Bi<sub>4</sub>FeS<sub>7</sub> [C2/m]; r2SCAN; cohesive energy 3.29 eV/atom
HfCuSiAs [P4/nmm], p-type transport; r2SCAN + spin-orbit coupling (remark: The undoped crystal's own electrons and holes change the coefficient by 10 μV/K or more up to 10²¹ per cm³ at 300 K, up to 10²¹ at 600 K and up to 10²¹ at 900 K, and the second set's often at heavier doping and lower temperature too. Those values, of which some even have their sign reversed, hang on the overlap, and on giving electrons and holes the same relaxation time. r2SCAN can close a real gap); Seebeck coefficient at 300 K (doping 1e+18 per cm³) -5 μV/K
Mg<sub>2</sub>Pt [I4/mcm]; r2SCAN; daylight through a 10 nm film 36 %
GaKO12P4 [C2/m], temperature: 300 K; r2SCAN; frequency below which heat is carried (50%) 63 cm-1; frequency below which heat is carried (90%) 318 cm-1
monoclinic ZrO<sub>2</sub> [P2<sub>1</sub>/c]; r2SCAN; electron polaron mass 4.5 m_e
BaFeCoAs<sub>2</sub> [I-4m2]; r2SCAN + spin-orbit coupling; magnetic anisotropy constant 0.49 MJ/m³; magnetic anisotropy energy 0.16 meV per magnetic atom
CuAu-I GaAlAs<sub>2</sub>, vacancy on the Al sublattice (VAl); HSE06 (remark: further charges may be stable); transition level above valence band (+3/+1) 0.46 eV; transition level below conduction band (+3/+1) 1.38 eV; transition level above valence band (+1/-1) 0.65 eV; transition level below conduction band (+1/-1) 1.19 eV
Cs<sub>2</sub>Hg<sub>2</sub>GeI<sub>4</sub> [I4/mmm]; r2SCAN+rVV10; field gradient Vzz (Hg) -9.34 ×10²¹ V/m²; field gradient's asymmetry (Hg) 0.00
CaAlO(BO<sub>3</sub>) [Ccc2], Li-for-Ca substitution (LiCa); DD-RSH-CAM (remark: further charges may be stable); transition level above valence band (+1/0) 2.66 eV; transition level below conduction band (+1/0) 6.58 eV
I4/mmm Cs<sub>2</sub>HgO<sub>2</sub>(101)/I4/mmm bismuth oxyselenide (103) heterojunction; r2SCAN+rVV10 with HSE06 band edges (remark: this method missed its lab check); conduction offset (film less substrate) 1.05 eV
SrNi<sub>2</sub>Ti<sub>2</sub>O<sub>7</sub> [Fmm2]; r2SCAN; Neel temperature 163 K; mean field temperature 331 K; magnon bandwidth 97 meV; fastest magnon speed 40 km/s; slowest magnon speed 3.8 km/s
SrNiO<sub>3</sub> [P6<sub>3</sub>mc], p-type transport; HSE06 + spin-orbit coupling; Seebeck coefficient at 600 K (doping 1e+18 per cm³) 789 μV/K; Seebeck coefficient at 600 K (doping 1e+19 per cm³) 591 μV/K; Seebeck coefficient at 600 K (doping 1e+20 per cm³) 397 μV/K; Seebeck coefficient at 600 K (doping 1e+21 per cm³) 225 μV/K